DFT results

Within r2SCAN, the (001) surface of AgO [P21/c] (ending in O over 2 Ag) is found to have a tensile surface stress averaged over directions of 1.0 N/m.

Within HSE06, a nitrogen antisite on the silicon site in orthorhombic N₅Si₃Y [P2₁2₁2₁, #19] (position 4a, x/a = 0.03, y/b = 0.66, z/c = 0.84) (remark: further charges may be stable) is found to have a transition level above valence band (+1/0) of 2.16 eV, a transition level below conduction band (+1/0) of 2.98 eV, a transition level above valence band (0/-1) of 3.03 eV and a transition level below conduction band (0/-1) of 2.12 eV.

Within r2SCAN+rVV10, a (100)-oriented surface of triclinic C₁₂H₁₀Dy₂O₁₆ [P1̄, #2] (H termination above H, HO (out of DyCHO₃), O (out of HO), H (out of HO), O, DyCO₂ (out of DyCHO₃), H and 2 C, from the bulk band edges) (remark: 4f levels left out) is found to have an ionization energy of 5.82 eV.

The (0001) surface of HoHg3 [P63/mmc] (ending in HoHg3 over HoHg3) was studied in r2SCAN, where its tensile surface stress averaged over directions equals 2.0 N/m.

Within r2SCAN with HSE06 band edges, a copper antisite on the gallium site in trigonal AlCu₂GaO₄ [P3̄m1, #164] (in the growth environment that most promotes this defect) (remark: further charges may be stable) is found to have a formation energy with Fermi level in mid gap of 0.33 eV.

A (312̄)-oriented surface of monoclinic Mg₄MnO₅ [C2/m, #12] (Mg₄MnO₅ termination above Mg₄MnO₅, from the bulk band edges) was studied in HSE06, where its ionization energy equals 4.30 eV.

Within r2SCAN, a (100)-oriented surface of A15 SbTa₃ (a half layer of Ta termination above Ta₂Sb) is found to have a surface energy of 2.36 J/m².

The (001) surface of Bi4InS7 [Cm] (ending in S over Bi) was studied in r2SCAN+rVV10, where its work function equals 4.11 eV.

Sulfur replacing arsenic next to silicon replacing gallium in gallium monoarsenide was studied in HSE06, where its binding energy (positive if they attract) (S_As(+1) + Si_Ga(+1) → S_As–Si_Ga(+2)) equals -0.62 eV, its binding energy (positive if they attract) (S_As(+1) + Si_Ga(+1) + e⁻ → S_As–Si_Ga(+1)) equals -0.27 eV and its binding energy (positive if they attract) (S_As(+1) + Si_Ga(+1) + 2 e⁻ → S_As–Si_Ga(0)) equals 0.05 eV.

Within r2SCAN, an isolated Cu solute atom in tetragonal PdSn₃Sr [I4mm, #107] (remark: it replaces Pd) is found to have a heat of solution at saturation of 0.14 eV and a change of volume of -2.6 Å³ per solute atom.

A (110)-oriented surface of burnt lime (CaO termination above CaO, from the bulk band edges) was studied in HSE06, where its ionization energy equals 5.01 eV.

Within HSE06, a (010)-oriented surface of triclinic C₉H₁₁Cd₂NO₁₃ [P1̄, #2] (a half layer of H₂O₂ termination above H, from the bulk band edges) is found to have an ionization energy of 8.09 eV.